First-principles data

r2SCAN+rVV10 predicts that freestanding 1T-SnSe2 monolayer with one F adatom (remark: the same atoms are lower as another defect; such values missed their lab check) has a (2+/1+) defect level above the top of the valence band of -0.32 eV, a (2+/1+) defect level below the bottom of the conduction band of 1.42 eV, a (+2/+1) charge transition level relative to the vacuum level of -6.65 eV, a (1+/0) defect level above the top of the valence band of 0.39 eV, a (1+/0) defect level below the bottom of the conduction band of 0.72 eV and a (+1/0) charge transition level relative to the vacuum level of -5.95 eV. HISS predicts that a Ca_Si center in 4H-carborundum (k configuration on the Si sublattice, M(q = 0) = 2 μ_B, M(q = -1) = 1 μ_B) (remark: the spin is unsure; this method missed its lab check) has a (0/1-) defect level above the top of the valence band of 1.38 eV and a (0/1-) defect level below the bottom of the conduction band of 2.30 eV. HSE06 hybrid DFT predicts that substitutional P on the Se site in freestanding InSe monolayer (remark: such values missed their lab check) has a (1+/0) defect level above the top of the valence band of 0.63 eV, a (1+/0) defect level below the bottom of the conduction band of 1.63 eV, a (+1/0) charge transition level relative to the vacuum level of -5.80 eV, a (0/1-) defect level above the top of the valence band of 1.14 eV, a (0/1-) defect level below the bottom of the conduction band of 1.13 eV and a (0/-1) charge transition level relative to the vacuum level of -5.30 eV. HSE06 hybrid DFT predicts that an As_F center in alpha-aluminium trifluoride (remark: the host's gap may be too narrow) has a (2+/1+) defect level above the top of the valence band of 4.54 eV, a (2+/1+) defect level below the bottom of the conduction band of 6.00 eV, a (1+/0) defect level above the top of the valence band of 5.38 eV, a (1+/0) defect level below the bottom of the conduction band of 5.16 eV, a (0/1-) defect level above the top of the valence band of 7.44 eV and a (0/1-) defect level below the bottom of the conduction band of 3.10 eV. DD-RSH-CAM + a hydrogenic model with r2SCAN's band mass gives a Ge_Ga center in wurtzite gallium mononitride (remark: this method missed its lab check) a (1+/0) defect level above the top of the valence band of 3.61 eV and a (1+/0) defect level below the bottom of the conduction band of 0.03 eV. In experiments on GaN (P63mc), the defect level below the conduction band is 30 meV (for Ge, donor, Ga site, optical studies). DD-r2SCAN predicts that a C_i center in wurtzite aluminium nitride (total magnetic moment 1 μB for q = +1 and 2 μB for q = 0) (remark: the spin is unsure) has a (1+/0) defect level above the top of the valence band of 3.23 eV and a (1+/0) defect level below the bottom of the conduction band of 3.41 eV. DD-r2SCAN predicts that F on O's site next to a vacancy of Hf in HfO2 [Pca21] (in its lowest form at each charge) (remark: its two charges lie on unlike sites or axes; not checked against measurements) has a (1-/3-) defect level above the top of the valence band of 2.04 eV, a pressure dependence of the (-1/-3) level above EV, d(ET − EV)/dP of 9 meV/GPa and a linear pressure coefficient of E_CBM − ε(-1/-3) of 3 meV/GPa. HSE06 on r2SCAN geometries predicts that an Cu-atom interstitial in amorphous SiCN:H film material with hydrogen concentration of 21 at.% (cell average, taking the minimum-energy configuration from each cell) (remark: not checked against measurements; the glass is a bond-switching model; charge or spin leaves the guest in some cells; the guest binds to a flaw of the glass in some cells) has a (1+/0) defect level above the top of the valence band of 1.87 eV.